{"formula": "Cu3Y3SeS5", "sg": "#157", "xc": "PBEsol", "enthalpy of formation [eV atom⁻¹]": -1.12}
{"formula": "gold magnesium aluminum telluride (AuMg2AlTe4)", "sg": "#121", "case": "under an applied pressure of 1.5 GPa", "xc": "r²SCAN", "softest optical mode frequency at q = 0 (negative if unstable) [cm^-1]": 24.35, "orientationally averaged electronic relative permittivity εr,∞": 6.992, "n∞ (orientational average)": 2.644}
{"formula": "Zr4PN3", "sg": "#221", "xc": "LAK", "remark": "doubtful: it includes the strain energy of another functional's geometry", "enthalpy of formation [eV atom⁻¹]": -1.40}
{"formula": "L11 PtCu", "case": "under an applied pressure of 6 GPa", "xc": "TPSS", "average volume per atom [A^3/atom]": 13.3}
{"formula": "calcium aluminum cobalt oxide (Ca4AlCo3O10)", "sg": "#8", "xc": "HSE06", "remark": "doubtful: it includes the strain energy of another functional's geometry", "ΔH_mix relative to Ca2Al2O5 (Ima2) and Ca2Co2O5 (Ima2) [meV atom⁻¹]": 7.932}
{"formula": "Zr4ZnSn intermetallic", "sg": "#97", "xc": "PET-OMat-S (machine-learned potential)", "average volume per atom [A^3/atom]": 21.7}
{"formula": "Sc2Ru3Ir intermetallic", "sg": "#166", "xc": "r²SCAN", "average volume per atom [A^3/atom]": 16.3}
{"formula": "scandium copper gallium oxide (ScCu2GaO4)", "sg": "#164", "xc": "r2SCAN+D3(BJ)-ATM", "CBM effective mass [m0]": 0.50}
{"formula": "Zr2NTe", "sg": "#194", "xc": "TM", "average volume per atom [A^3/atom]": 17.4}
{"formula": "platinum gallium germanide (PtGaGe)", "sg": "#216", "xc": "vdW-DF3-opt2", "theoretical energy band gap [eV]": 0.00}
{"formula": "Ti3NiCu8 intermetallic", "sg": "#164", "xc": "LDA", "remark": "doubtful: it includes the strain energy of another functional's geometry", "enthalpy of formation [eV atom⁻¹]": 0.01}
{"formula": "yttrium zinc gallium germanide (Y3ZnGa3Ge2)", "sg": "#189", "xc": "MACE-MPA-0 (machine-learned potential)", "softest optical mode frequency at q = 0 (negative if unstable) [cm^-1]": 69.08}
{"formula": "calcium cadmium zinc telluride (CaCd2ZnTe4)", "sg": "#82", "xc": "PET-MAD-S 1.6 (machine-learned potential)", "enthalpy of formation [eV atom⁻¹]": -0.83}
{"formula": "strontium mercury silicide (SrHgSi)", "sg": "#194", "case": "+2.4% strain along the [0001] axis, no transverse cell relaxation", "xc": "LDA", "theoretical energy band gap [eV]": 0.00}
{"formula": "calcium aluminum telluride (Ca3Al2Te6)", "sg": "#146", "case": "-2% biaxial strain parallel to (0001)", "xc": "r²SCAN", "remark": "doubtful: it relaxed to a cell whose proportions differ from the given one's by over 8%", "theoretical smallest valence-to-conduction band gap at the same k-point [eV]": 1.567}
{"formula": "MgTe (magnesium telluride)", "sg": "#160", "case": "under an applied pressure of 1 GPa", "xc": "r²SCAN", "remark": "without LO-TO splitting", "highest phonon wavenumber at q = 0 (without LO–TO splitting) [cm^-1]": 280}
{"formula": "barium titanium sulfide (Ba3Ti2S6)", "sg": "#139", "case": "-1% biaxial strain parallel to (001)", "xc": "HSE06", "remark": "doubtful: the run may have ended in a false, metastable or unconverged electronic or spin state", "magnetic moment [μB/atom]": 0.06}
{"formula": "Ti4MoPt intermetallic", "sg": "#123", "xc": "MACE-MPA-0 (machine-learned potential)", "max. Γ phonon freq. (computed cell) [cm^-1]": 271.2}
{"formula": "MnGa2S3O", "sg": "#1", "xc": "HSE06", "magnetic moment [μB/atom]": 0.71}
{"formula": "AuCrS2", "sg": "R-3m", "xc": "PBEsol", "magnetic moment [μB/atom]": 0.00}
{"formula": "scandium bismuth sulfide (Sc2BiS4)", "sg": "#12", "xc": "PBEsol", "enthalpy of formation [eV atom⁻¹]": -1.40}
{"formula": "calcium aluminum indium oxide (CaAlInO4)", "sg": "#11", "xc": "PBEsol", "orientationally averaged electronic relative permittivity εr,∞": 3.803, "n∞ (orientational average)": 1.950}
{"formula": "calcium platinum selenide (Ca2PtSe)", "sg": "#166", "xc": "r²SCAN", "softest optical mode frequency at q = 0 (negative if unstable) [cm^-1]": 89.61, "κl,avg (300 K) [W/m·K]": 2.434, "lattice thermal conductivity κ⊥ (normal to c) at 300 K [W/m·K]": 2.340, "c-axis component of the lattice thermal conductivity tensor at 300 K [W/m·K]": 2.621, "mean κ_lat of the monoisotopic crystal at T = 300 K [W/m·K]": 2.456}
{"formula": "V2ZrN", "sg": "Cmmm", "xc": "r²SCAN", "enthalpy of formation [eV atom⁻¹]": -0.83}